Y6Ga2CN [P4/mmm], 2 + 2 superlattice
functional: PET-MAD-S 1.6 (machine-learned potential)
E$_{form}$: -0.91 eV atom⁻¹

In3Ga3As2Sb4 [C222], 1 + 1 superlattice
functional: MACE-MPA-0 (machine-learned potential)
E$_{form}$: 0.02 eV atom⁻¹